Formula; Case; Functional; Remark; Shortest bond length Hf-O [Å]; Longest bond length Hf-O [Å]; Bond length Hf-O (to the adsorbate) [Å]
clean monoclinic HfO2(-111) surface; "surface Hf atom (bonded to 6 O, and to O of the adsorbate; 1.0 Å below the adsorbate-free surface's top heavy atom; one of 2 alike) beside intact adsorbed acetylacetone (enol), surface coverage 0.76 nm⁻²"; r2SCAN+rVV10; at best metastable, as a reacted form is lower; 2.05; 2.24; 2.23